Q: What does transition-state theory on r2SCAN+rVV10 give for the reaction O-H* + CoCp(CO)2 → O-Co(CO)2* + CpH (CoCp(CO)2 = dicarbonyl(cyclopentadienyl)cobalt) at a full inhibitor layer of acetic acid (bound by AcOH + OH* → C2H3O2* + H2O; 3.4 per nm²) on amorphous SiO2 with 4.1 OH per nm² (1.45 nm² cell, gas at 10 Pa) (remark: not checked against measurements; from a constrained structure, not a true saddle; one patch of a glass that a learned potential made; the slab has a lower form; with estimated vibrations)?
A: The log10 of the site-normalized net reaction rate in s⁻¹ at 150 °C, with competing channels neglected is -27.0, the log10 of the site-normalized net reaction rate in s⁻¹ at 250 °C, with competing channels neglected is -22.0 and the log10 of the site-normalized net reaction rate in s⁻¹ at 350 °C, with competing channels neglected is -18.5.

Q: What does transition-state theory on optB88-vdW//r2SCAN+rVV10 give for the reaction O-H* + HfCpCl3 → O-Hf(C5H5)Cl2* + HCl (HfCpCl3 = trichloro(cyclopentadienyl)hafnium) at a full inhibitor layer of acetic acid (bound by AcOH + OH* → C2H3O2* + H2O; 6.7 per nm²), less one molecule per cell, on a-HfO2 (6.7 OH/nm²) (at a gas pressure of 10 Pa, in a 1.19 nm² simulation cell) (remark: not checked against measurements; a surface atom is drawn up, over an unknown barrier; from a constrained structure, not a true saddle; one patch of a glass that a learned potential made; with estimated vibrations)?
A: The log10 of the site-normalized net reaction rate in s⁻¹ at 150 °C, with competing channels neglected is -16.1, the log10 of the site-normalized net reaction rate in s⁻¹ at 250 °C, with competing channels neglected is -13.1 and the log10 of the site-normalized net reaction rate in s⁻¹ at 350 °C, with competing channels neglected is -11.4.